First-principles data

With r2SCAN, we obtain for the (110) surface of Cu2HgSiS4 (I-4) a surface energy of 0.4 J m⁻².

Calculations on a NaSrI2Br(001) slab (Pnma) with r2SCAN yield a surface energy of 0.2 J m⁻².

With r2SCAN+U, we obtain for Cu2MgHfO4 (C2/m) a volumetric mass density of 6.53 g/cm^3 and an energy relative to competing phases of 46 meV atom⁻¹.

Calculations on zinc-blende cadmium selenide (F-43m) (temperature: 300, mass of: Se, mass: 32.1) with Boltzmann equation in r2SCAN+rVV10, with Se's mass set to 32.1 yield a share of κ_lat due to interband phonon tunnelling at 300 K (r2SCAN, Boltzmann equation, mass substitution on one element) of 1.52 %, a r2SCAN BTE 4ph share of heat-carrying phonon scattering at T = 300 K with mass substitution on one element of 43.2 %, a phonon mean free path at 50% cumulative lattice thermal conductivity at 300 K (BTE, r2SCAN, one element's mass changed) of 153.9 nm, a κL along a at 300 K (BTE, r2SCAN, one element's mass modified) of 9.03 W m-1 K-1, a κl,b (300 K, BTE, r2SCAN, mass substitution on one element) of 9.03 W m-1 K-1 and a c-axis lattice thermal conductivity at 300 K from the Boltzmann transport equation in r2SCAN with the atomic mass of one element altered of 9.03 W m-1 K-1.

Calculations on Ba2Sn (Fm-3m) with G0W0@r2SCAN (with r2SCAN's spin-orbit coupling added) yield a computed min. direct gap (G0W0, incl. SOC) of 0.63 eV and a lowest direct bandgap relative to the fundamental bandgap (one-shot GW with spin-orbit interaction) of 0.00 eV.

Calculations on LaBiMgSiO6 (P21) with r2SCAN yield a heat of formation of -2.8 eV/atom.

Calculations on a W2PN(10-10) slab (P-6m2) with r2SCAN yield a surface energy of 1.9 J m⁻².

Calculations on post-aragonite barium carbonate with HSE06 yield an optical permittivity ε_opt of 2.93, a min. optical phonon freq. (Γ point) of 45 cm⁻¹ and a maximum phonon frequency ω_max at Γ (with NAC) of 1578 cm⁻¹.

With r2SCAN, we obtain for VO2 (vanadium dioxide) (I4/m) a volumetric mass density of 3.86 g/cm^3, an energy relative to competing phases of 72 meV atom⁻¹, an energy of cohesion of 6.02 eV/atom and a N(EF) of 0.32 per eV per atom. Experimentally, VO2 (P21/c) has a density of 4.68 g/cm³ and a cohesive energy of 5.96 eV per atom (heats of formation).

Calculations on cubic perovskite BZO (start: r²SCAN, carriers: electrons) with G0W0@r2SCAN, with spin-orbit coupling where it matters, at 300 K yield a DOS mass of electrons mde from G0W0 quasiparticle bands of 0.99 m_0.

Calculations on Rb5Ge2H4 (P-1) with r2SCAN yield a shear modulus of 2 GPa and a Young's modulus E of 6 GPa.

Calculations on ordered Mg0.5Zn0.5Se (Pmn21) with r2SCAN+rVV10 yield a computed band gap of 2.5 eV.